According to r²SCAN, sigma-9 (114)[1-10] symmetric tilt grain boundary in bcc W containing Ti (substituted for the most compressed W atom, one solute atom per 0.85 nm² of grain boundary) (remark: this method missed its lab check) has an E_seg relative to a substitutional site in bulk W (negative if bound) of 0.45 eV.

At the HSE06 on r²SCAN geometries level, a Ga atom (bonded to 4 O at 1.82 to 1.99 Å) in amorphous Ga-Zn oxide (Ga:Zn = 2:1) (defect-free, quenched sample 4) (remark: such values missed their lab check; a learned potential made the glass) shows a NQCC C_Q for Ga-71 of 26.5 MHz.

According to binary-encounter-Bethe (BEB) theory on Hartree-Fock orbitals with an ωB97M-V threshold, gaseous Se(SiH3)Cl (name: chloro(silyl)selenium) (remark: this method missed its lab check) has a maximum total EI cross section of 11.5 Å².

According to r²SCAN, an In atom (with a share of the trapped electrons; neighbours O at 2.14, 2.18, 2.22 and 2.23 Å; nearest metal Ga at 2.60 Å; 2.26 Å from the defect) at an O vacancy holding one H (charge -1; as H on metal; the missing O was bonded to 3 In and 1 Zn; nearest metals In at 2.0 Å, Zn at 2.2 Å, In at 2.3 Å, In at 2.3 Å and Ga at 3.0 Å) in amorphous mixed oxide of indium, gallium and zinc in the atomic proportions 3:1:1 (remark: not checked against measurements; a learned potential made the glass; it may ionize in a larger cell; metals trap two of the electrons, and in HSE06 such forms are almost never as stable as charge +1; includes a lasting rearrangement of the glass; without the cell's charged background, about 0.2 eV higher per unit of positive charge; with the core hole its sign may differ) has an In 1s BE shift (initial state only) vs. mean In BE of the defect-free film of -0.05 eV and an In 1s BE shift (initial state only, same atom, defective minus pristine) of -0.27 eV.

At the r²SCAN+rVV10 level, one triplet O2 molecule in a-TiO2 (at one cell's bottleneck, in a ring of 6 Ti and 6 O atoms, centred 1.53 Å from the nearest atom of the undisturbed glass, closest contact O to O 2.27 Å) (remark: not checked against measurements; a learned potential made the glass; bonds of the glass change; the search can miss sites where the gas takes an electron or reacts; a lower path may be missing) shows a gas permeation barrier, taken as the maximum insertion energy along the easiest path through the glass with respect to the free gas of 3.07 eV, an Ea for diffusion (highest transition state on the easiest route through the glass vs. the most stable site) of 2.31 eV and a zero-point contribution to the permeation barrier of 0.05 eV.

At the r²SCAN+rVV10 on r²SCAN geometries level, an interstitial Be atom in fluorinated silicate glass (SiOF) containing 7% F (lowest-energy site per supercell, averaged over supercells) (remark: not checked against measurements; the glass is a bond-switching model) shows a (2+/0) defect level above the top of the valence band of 2.88 eV.

At the r²SCAN level, a Zn atom (bonded to 4 O; to 5 O without the defect; 2.67 Å from the defect) at interstitial H (charge -1; as H on metal; nearest metals Zn at 1.7 Å, In at 2.0 Å, Zn at 2.7 Å, In at 2.8 Å and Zn at 2.9 Å) in amorphous In-Zn oxide (In:Zn = 1:2) (remark: such values missed their lab check; a learned potential made the glass; usually not the lowest form at this charge; includes a lasting rearrangement of the glass; the sign means little, as η is near 1) shows a ⁶⁷Zn quadrupolar coupling constant C_Q of -18.2 MHz and an EFG asymmetry parameter η of 0.97.

According to ωB97M-V/SMD//B3LYP-D4 with no outer waters and a literature proton hydration energy, the deprotonation of [Sn(C6H4O2)(OH)2(H2O)2] to [Sn(C6H4O2)(OH)3(H2O)]⁻ and H⁺ in aqueous solution (ligand, in any protonation state: catecholate) (remark: this method missed its lab check; the method's mean absolute error on like measurements is 4.1 log units) has a dissociation constant (pKa, 25 °C) of 0.8 and a ΔrG° at 25 °C of 4.8 kJ/mol.

According to RPBE//rev-vdW-DF2, the decomposition of surface Al(acac)(CH3) to Al(acac)* and adsorbed CH3 on Rh(100) (acac: acetylacetonate) (remark: this method puts whole depositions too far uphill) has a reaction energy for separately adsorbed reactants and products of 0.49 eV.

According to LAK ΔSCF on r²SCAN geometries, an In atom (with a share of the trapped electrons; neighbours O at 2.15, 2.31 and 2.47 Å; nearest metal In at 2.91 Å; 2.2 Å from the defect) at an O vacancy holding one H (charge -1; as H on metal; the missing O was bonded to 4 In; nearest metals In at 2.0 Å, In at 2.2 Å, In at 2.3 Å, In at 2.4 Å and Zn at 3.3 Å) in non-crystalline In-Zn oxide of metal composition In:Zn = 5:1 (remark: not checked against measurements; a learned potential made the glass; it may ionize in a larger cell; metals trap two of the electrons, and in HSE06 such forms are almost never as stable as charge +1; without the cell's charged background, about 0.2 eV higher per unit of positive charge) has a core-electron binding energy shift ΔCEBE of In 3d from the In mean in the defect-free film of -0.27 eV.

According to r²SCAN on r²SCAN+rVV10 geometries, a C atom (in a molecule with no bond to the surface; bonded to 2 H and 2 C; one of 2 alike) of intact adsorbed (benzene)(1,3-cyclohexadiene)ruthenium on amorphous Al2O3 with a surface OH density of 7.2 nm⁻² (coverage 0.90 × 10¹⁴ cm⁻²) (remark: one small patch, and a learned potential made the glass; the surface is metastable, as it has a lower form) has a ground-state Bader charge of C of 0.07 e, a Bader charge on C in the core-hole state, including the charge of the hole of -1.06 e, a screening electrons gained by the adsorbate with the core hole (Bader count, which overstates charge transfer) of 0.06 and an initial-state ΔBE(C 1s) range across like atoms (max − min) of 0.17 eV.

According to optB88-vdW//rev-vdW-DF2, NH-covered Al-terminated Ni2Al3(10-11) (A = 1.21 nm²) (remark: not checked against measurements; the surface itself rearranges) has an adsorbate formation energy averaged over the layer, 6.6 nm⁻², with chemical potentials set by NH3(g) and H2(g) of -1.28 eV, an adsorbate formation energy averaged over the layer, 8.3 nm⁻², with chemical potentials set by NH3(g) and H2(g) of -1.19 eV, an adsorbate formation energy averaged over the layer, 10.8 nm⁻², with chemical potentials set by NH3(g) and H2(g) of -1.14 eV, an adsorbate formation energy averaged over the layer, 12.4 nm⁻², with chemical potentials set by NH3(g) and H2(g) of -1.06 eV and an adsorbate formation energy averaged over the layer, 13.2 nm⁻², with chemical potentials set by NH3(g) and H2(g) of -0.89 eV.